DFT results

| formula | symmetry | functional | crystal density [g/cc] | average nearest-neighbor distance ⟨dNN⟩ [Å] | a-axis length [Å] | length of lattice vector b [Å] | cell parameter along the c axis [Å] | cell angle beta (conventional cell) [deg] | expt. |
|---|---|---|---|---|---|---|---|---|---|
| monoclinic LuAP | #8 | DFT (PBE) | 6.920 | 1.929 | 11.60 | 3.177 | 7.372 | 118.0 | LuAlO3 (perovskite, Pnma): density 8.34 g/cm³ (single crystal) |